Computed values

## GaAuCa₂ (P4/mmm, tetragonal), (110) face, d_slab = 5.0 Å
r2SCAN meta-GGA results
γ_surf: 0.67 J/m²

## Co₄LaB (P6/mmm, hexagonal), Ba_La defect (20-fold site), on 1 of 6 sublattice sites
GGA-PBEsol results
substitution energy E_sub: 1.98 eV

## HgCd₂S₂Te (Imm2, orthorhombic), (100) face, d_slab = 12.9 Å
DFT-LDA results
electron affinity χ: 4.73 eV

## BiCa₂Sb (R3m, rhombohedral), (11-20) face, d_slab = 9.8 Å
MS-B86bl results
remark: doubtful: it includes the strain energy of another functional's geometry
γ_surf: 0.62 J/m²

## Zr₂Hf₃C₄N (R-3m, rhombohedral), neutral V_C defect (next to 6 Hf), relative to the pure elements, supercell of 30 atoms
rev-vdW-DF2 results
remark: doubtful: it includes the strain energy of another functional's geometry
defect formation enthalpy ΔH_f: 1.54 eV

## CoNiB (Fdd2)
r2SCAN meta-GGA results
DOS near E_F (about ±0.4 eV): 0.792 states/eV per atom

## MgSc2Hf (R-3m)
r2SCAN meta-GGA results
volume: 23.7 A^3/atom

## cadmium germanium phosphide chalcopyrite, Fe_Cd defect, on 1 of 8 sublattice sites
GGA-PBEsol results
remark: doubtful: the moment doesn't fit the electron count, so bands are partly filled on this k-mesh
M_tot per cell: 3.781 μB
largest single-site spin moment (m_max): 2.733 μB

## LaFI₂ (P6₃/mmc, hexagonal)
rev-vdW-DF2 results
volume: 31.0 A^3/atom

## ZnBeSi₂P₄ (Ama2, orthorhombic)
HSE06 hybrid DFT results
remark: doubtful: it includes the strain energy of another functional's geometry
E_form: -0.32 eV/atom

## In₅Ag (P4/mmm, tetragonal), Mg_In defect (site 3 of 3), on 1 of 20 sublattice sites
MACE-MPA-0 (machine-learned potential) results
substitution energy E_sub: -0.33 eV

## trigonal Ge₂Bi₂Te₅, neutral V_Te defect (next to 3 Ge), relative to the pure elements, supercell of 36 atoms
r2SCAN+rVV10 results
defect formation enthalpy ΔH_f: 2.25 eV

## AlNiPdHf (P6₃mc, hexagonal), neutral V_Ni defect, 32 atoms/cell
r2SCAN+rVV10 results
DOS near E_F (about ±0.4 eV): 0.512 states/eV per atom

## Mo₂Zn₃O₉ (P2₁/m, monoclinic), As_Mo defect (site 2 of 2), on 1 of 4 sublattice sites
sX-LDA results
theoretical largest energy gap near the Fermi level: 3.680 eV
theoretical energy of the lowest unoccupied state relative to the highest occupied state: 0.468 eV
M_tot per cell: 1 μB
largest single-site spin moment (m_max): 0.395 μB

## CaSb₂F₁₂, neutral V_F defect (site 1 of 6) in a sheet, 30 atoms/cell
SOGGA results
remark: doubtful
electron affinity χ: 7.05 eV

## Hf2Zn2Ga (Cmmm), (110) surface, 12.0 Å film
r2SCAN+SOC results
DOS near E_F (about ±0.2 eV): 0.756 states/eV per atom